DFT results

HfO2(-111) (monoclinic, fluorinated, 18.3 F/nm²), recoil ejection of HfF from the surface, outward-normal kick to HfF (4× Hf-O, 4× Hf-F surface bonds, Hf at −2.02 Å relative to the highest atom), 1.31 nm² cell area, 0 K, one trajectory, 12.42 eV recoil, fragment comprising the kicked atoms and ligands that remained bound to them, less any that dissociated / r2SCAN molecular dynamics (remark: may be off, as the trajectory didn't conserve energy well) / rise of the departing fragment at 15.71 fs: 0.54 Å / rise of the departing fragment at 32.27 fs: 1.07 Å / rise of the departing fragment at 47.99 fs: 1.54 Å / rise of the departing fragment at 67.23 fs: 2.08 Å / rise of the departing fragment at 85.19 fs: 2.52 Å / rise of the departing fragment at 109.19 fs: 3.02 Å